DFT results

PET-OMat-S (machine-learned potential) run on strontium lanthanum platinum arsenide SrLaPt2As2 in P-3m1 finished: B0 = 83 GPa
vdW-DF-C09 run on barium scandium titanium oxide Ba3ScTi2O9 in P-3m1, neutral O vacancy (next to 1 Sc and 1 Ti), 30-atom cell, chemical potentials of the pure elements (remark: doubtful: it includes the strain energy of another functional's geometry) finished: formation energy = 1.4 eV
HSE06+D3 run on zinc telluride ZnTe in R-3m, two-dimensional structure, 3 ML finished: E_vac − E_CBM = 3.8 eV; vs expt.: ZnTe (F-43m): electron affinity = 3.5 eV (300 K)
r²SCAN+D3(BJ)-ATM run on molybdenum telluride MoTe2, Mo-site Al in a sheet, 1-in-12 replacement finished: IP = 5.0 eV
PBEsol run on zirconium titanium niobium nitride ZrTi3NbN5 in R3m, neutral Nb antisite on the Zr site, 40-atom cell, chemical potentials of the pure elements (remark: doubtful: the cell isn't fully relaxed) finished: formation energy = 1.2 eV
r²SCAN run on L12 Fe3Ga in Pm-3m, Au substituting for Fe, 1 in 24 finished: lattice parameter a = 3.669 angstrom, avg. dopant–NN distance (12 neighbors) = 2.656 angstrom, relative change in volume per atom = 2.280 %
LDA run on Ti-Pt-Zn compound Ti2Pt3Zn in C2/m (remark: doubtful: it includes the strain energy of another functional's geometry) finished: formation energy = -0.9 eV per atom
PBEsol run on lanthanum yttrium bismuth telluride LaYBiTe in R3m finished: electronic density of states near the Fermi level (within about 0.4 eV) = 0.453 states/eV per atom